First-principles data

* clean strained Si(001)-(2×1), ε_∥ = +1.5%, reaction Ge2H6(g) → GeH3* + GeH3* (dissociative adsorption; the two halves go to facing atoms of two dimer rows) at whichever two nearby dimer atoms give the lowest path (bare Si and bare Si), 2.44 nm² cell: transition-state theory on r2SCAN+rVV10 (remark: this method missed its lab check on barriers; a barrierless path may exist; a spin crossing wasn't calculated; the path was followed in a higher electronic state) log10 of the rate constant in s⁻¹ from the adsorbed state at 800 °C 10.5, log10 of the rate constant in s⁻¹ from the adsorbed state at 1000 °C 10.8
* alpha-cristobalite SiO2 (101) surface bearing 4.9 F per square nanometre, etch step (*O)2SiF2 + HF(g) + H2O(g) → (*O)SiF3 + *OH + H2O(g) (HF breaking the Si-O back bond, with H2O as the proton's relay; once the site has reacted with 1 HF), 1.63 nm² cell: transition-state theory on ωB97M-V//r2SCAN+rVV10 with a CCSD(T) cluster correction (remark: r2SCAN+rVV10 missed its lab check on barriers) log10 of the rate constant (s⁻¹) from the adsorbed state at 25 °C -3.1, log10 of the rate constant (s⁻¹) from the adsorbed state at 250 °C 2.6, log10 of the rate constant (s⁻¹) from the adsorbed state at 600 °C 5.6
* (100) surface of Si0.5Ge0.5 in the 2×1 reconstruction with one H at each end of every dimer, etch step (*Si)GeH3 + *Si-H → *Si + *Si + GeH4(g) (GeH4 leaving, with a neighbour's H; once the site has reacted with 2 H2), at the Ge that starts bonded to H at 1.53, H at 1.53, H at 1.54 and Si at 2.39 Å, whose 2.39 Å bond breaks, 1.22 nm² cell: transition-state theory on RPBE//r2SCAN+rVV10 (remark: r2SCAN+rVV10 missed its lab check on barriers; one random arrangement of the alloy) log₁₀[k(25 °C)/s⁻¹] for the barrier-crossing step -16.6, log₁₀[k(250 °C)/s⁻¹] for the barrier-crossing step -3.5, log₁₀[k(600 °C)/s⁻¹] for the barrier-crossing step 3.5